{"formula": "MgLaPd2Al", "sg": "P4/nmm", "xc": "SevenNet-0 (machine-learned potential)", "bulk modulus B [GPa]": 74}
{"formula": "Na2ZnSn2S6", "sg": "Fdd2", "case": "Hg_Na, on 1 of 8 sublattice sites", "xc": "r2SCAN meta-GGA", "substitutional energy [eV]": 3.13}
{"formula": "La3GeN", "sg": "P4/mbm", "xc": "rev-vdW-DF2", "remark": "doubtful: it includes the strain energy of another functional's geometry", "formation energy from the elements [eV atom⁻¹]": -1.01}
{"formula": "HfZrCS", "sg": "P-6m2", "case": "F substituting for S (next to 6 Hf), 1 in 8", "xc": "r2SCAN meta-GGA", "electronic DOS in a window of about ±0.4 eV centered on the Fermi energy [states/eV per atom]": 0.276}
{"formula": "HfRhSn", "sg": "P-62c", "case": "neutral O_i, 36-atom cell, μ_i = μ_i(pure element)", "xc": "TM", "remark": "doubtful: it includes the strain energy of another functional's geometry", "E_form [eV]": -3.26}
{"formula": "Ba4AgGe(001)", "sg": "C2/c", "case": "9.2 Å thick", "xc": "r2SCAN meta-GGA", "electron work function [eV]": 2.24}
{"formula": "As", "sg": "P-3m1", "case": "neutral As_i, 36-atom cell, μ_i = μ_i(pure element)", "xc": "rVV10", "E_form [eV]": 1.76}
{"formula": "β-TaNO", "sg": "P21/c", "case": "Ge_Ta, on 1 of 8 sublattice sites", "xc": "DFT (PBEsol)", "net μ_spin per cell [Bohr magnetons]": 0.999, "highest spin magnetic moment among all atomic sites [Bohr magnetons]": 0.387}
{"formula": "Cu3Nb2O8", "sg": "P-1", "case": "Cl_O (site 3 of 4), 12.5% Cl-doped", "xc": "r2SCAN meta-GGA", "remark": "not the ground state", "net μ_spin per cell [Bohr magnetons]": 2, "highest spin magnetic moment among all atomic sites [Bohr magnetons]": 0.595}
{"formula": "Ba2AuN", "sg": "R3m", "case": "(11-20) surface, 7.9 Å film", "xc": "HISS", "theoretical band gap E_g [eV]": 1.50}
{"formula": "Cu2Sb2S5", "case": "Sn_Sb in a sheet, on 1 of 8 sublattice sites", "xc": "r²SCAN+D3(BJ)-ATM", "electron work function [eV]": 6.01}
{"formula": "Cu3PS2Se2", "sg": "Pmn21", "case": "Bi substituting for Se (site 1 of 2), 1 in 8", "xc": "r2SCAN meta-GGA", "substitutional energy [eV]": 1.82}
{"formula": "SrAu4Sn", "sg": "F-43m", "case": "neutral Sn vacancy, 24-atom cell, from the pure elements", "xc": "r2SCAN meta-GGA", "remark": "doubtful", "E_form [eV]": 0.19}
{"formula": "Pd2InGa", "sg": "P4/mmm", "case": "(110) surface, 10.9 Å film", "xc": "MVS", "electronic DOS in a window of about ±0.2 eV centered on the Fermi energy [states/eV per atom]": 0.325}
{"formula": "La2Ir2Pt2P3", "sg": "I-4m2", "case": "As_P (5-fold site), on 1 of 12 sublattice sites", "xc": "HSE06 hybrid DFT", "substitutional energy [eV]": 0.57}
{"formula": "PbZrO3", "sg": "Pbam", "case": "P_O (site 5 of 5), on 1 of 24 sublattice sites", "xc": "DFT (PBEsol)", "remark": "doubtful", "net μ_spin per cell [Bohr magnetons]": 0.500, "highest spin magnetic moment among all atomic sites [Bohr magnetons]": 0.195}
{"formula": "Hf4SSe5Te2", "sg": "P3m1", "case": "neutral V_Hf (site 2 of 4), simulation box of 36 atoms", "xc": "mTASK", "electronic DOS in a window of about ±0.4 eV centered on the Fermi energy [states/eV per atom]": 0.085}
{"formula": "Ca5Mg", "sg": "P-6m2", "case": "neutral H interstitial, 24-atom cell", "xc": "r²SCAN-L", "electronic DOS in a window of about ±0.4 eV centered on the Fermi energy [states/eV per atom]": 1.108}
{"formula": "ordered GaTe0.25S0.75", "sg": "Cm", "xc": "rVV10", "formation energy from the elements [eV atom⁻¹]": -0.61}
{"formula": "Cu2GaBSeS3", "sg": "Cc", "xc": "r2SCAN meta-GGA", "cell volume per atom [Å³ per atom]": 17.1}
{"formula": "Cs2NaTiCl6", "sg": "Fm-3m", "xc": "vdW-DF2", "remark": "doubtful: it includes the strain energy of another functional's geometry", "formation energy from the elements [eV atom⁻¹]": -2.15}
{"formula": "HgZn3S3Te", "sg": "R3m", "case": "neutral Zn vacancy (site 2 of 3), 32-atom cell", "xc": "HSE06 hybrid DFT", "remark": "doubtful: the moment doesn't fit the electron count, so bands are partly filled on this k-mesh", "theoretical widest gap in the density of states around E_F [eV]": 0.536, "theoretical HOMO-LUMO energy gap ΔE_HL [eV]": 0.000, "net μ_spin per cell [Bohr magnetons]": 1, "highest spin magnetic moment among all atomic sites [Bohr magnetons]": 0.336}
{"formula": "SnPSe3", "sg": "P21/c", "case": "Bi substituting for Se (site 2 of 3), 1 in 24", "xc": "PET-OMAD-S (machine-learned potential)", "substitutional energy [eV]": 0.99}
{"formula": "Mo5Ag2", "sg": "I4/mmm", "case": "In_Ag, on 1 of 10 sublattice sites", "xc": "MVS", "remark": "doubtful: the cells may differ in a second way, such as a distortion that only some of them made, so their differences needn't come from the stated change", "electronic DOS in a window of about ±0.4 eV centered on the Fermi energy [states/eV per atom]": 0.696}
{"formula": "Ta3Cu2Al3", "sg": "P3m1", "xc": "EAM (force field)", "lowest Γ-point phonon frequency excluding acoustic modes (imaginary reported as negative) [cm⁻¹]": 45.39}
{"formula": "ordered Sr0.2Ca0.8S(010)", "sg": "C2/m", "case": "8.1 Å thick", "xc": "HSE06 hybrid DFT", "theoretical band gap E_g [eV]": 3.27}
{"formula": "BaMnP2Se8(10-10)", "sg": "P-3", "case": "5.3 Å thick", "xc": "PBEsol+SOC", "remark": "doubtful", "magnetization M [Bohr magnetons per atom]": 0.33}
{"formula": "A15 Nb3Ge", "case": "Ti_Ge, on 1 of 8 sublattice sites", "xc": "HSE06 hybrid DFT", "electronic DOS in a window of about ±0.4 eV centered on the Fermi energy [states/eV per atom]": 0.807}
{"formula": "NbWS3Se", "sg": "Pm", "case": "two-dimensional crystal, 2-layer-thick film", "xc": "r²SCAN+D3(BJ)", "electronic DOS in a window of about ±0.2 eV centered on the Fermi energy [states/eV per atom]": 0.403}
{"formula": "Co3Ag(11-20)", "sg": "P-6m2", "case": "5.2 Å thick", "xc": "HSE06 hybrid DFT", "magnetization M [Bohr magnetons per atom]": 1.53}
{"formula": "ordered InP0.4Sb0.6(010)", "sg": "Immm", "case": "11.5 Å thick", "xc": "r2SCAN meta-GGA", "average nearest-neighbor distance [Å]": 2.739, "separation of the film's two opposite outermost atomic planes [Å]": 10.99, "smallest interatomic separation [Å]": 2.599}
{"formula": "MgZn6O7", "sg": "I-4m2", "case": "Al_Zn (site 1 of 3), 8.33% Al-doped", "xc": "r2SCAN meta-GGA", "length of lattice vector a [Å]": 3.227, "cell length c [Å]": 31.71, "average of the 4 shortest interatomic distances from the doping site [Å]": 1.792, "relative variation of the volume per atom [%]": -0.035}